First-principles data

According to RPA@r²SCAN, cubic CdPt3 in Pm-3m has an E_form of -0.24 eV/atom.